Computed values

crystal  space group  method  elastic constant C33 [GPa]  elastic constant C44 [GPa]  νH  polycrystalline longitudinal sound velocity [km s⁻¹]  transverse sound velocity vt of the polycrystalline aggregate [km s⁻¹]  Debye temperature from elastic constants [K]
ZrIr2Ga  P4/mmm, tetragonal  HSE06  388.2  72.61  0.324  4.950  2.526  336.8
Rb3YI6  R-3, rhombohedral  HSE03  10.85  3.72  0.334  1.951  0.975  87.01